DFT results

With RPBE, we obtain for a free-standing 2D crystal of VPbPCl (at the lattice parameters of TaPbPCl) (remark: doubtful) an electron work function of 3.74 eV.
With SevenNet-l3i5 (machine-learned potential), we obtain for ordered Pb3Hg0.5Zn0.5Se4 (P2/m, No. 10) an enthalpy of formation of -0.48 eV atom⁻¹.
With PBEsol, we obtain for ordered Ge0.25Si0.75C (P3m1, No. 156) ((0001) in-plane biaxial strain of +0.75%) a lattice constant a of 3.139 Å, a c-axis lattice parameter of 10.19 Å, a D_calc of 3.914 g/cm^3, an average nearest-neighbor distance of 1.899 Å, a minimum first-shell coordination distance d_min of C of 1.878 Å and a first-shell C bond distance (max.) of 1.993 Å.
Calculations on Cs2FI (P4/mbm, No. 127) with SevenNet-0 (machine-learned potential) yield an enthalpy of formation of -2.09 eV atom⁻¹.
Calculations on HfTaSi2 (Cmmm, No. 65) with r2SCAN (remark: doubtful: it includes the strain energy of another functional's geometry) yield an enthalpy of formation of -0.31 eV atom⁻¹.
Calculations on LiTl2InF6 (Fm-3m) (+2% uniaxial strain along [001]) with r2SCAN yield an ε∞ (isotropic average) of 2.936, an isotropically averaged refractive index n(λ → ∞) of 1.713 and a Δn (ne − no) of -0.003.
With GFN1-xTB (tight binding), we obtain for ordered Si0.5Sn0.5 (Pmma, No. 51) (remark: without LO-TO splitting) an ω_max(Γ) of 460 1/cm.
Calculations on MoSeTe (P-3m1) (+2% biaxial strain in the (0001) plane) with HSE06@PBE yield a calculated VBM–CBM gap of 0.73 eV.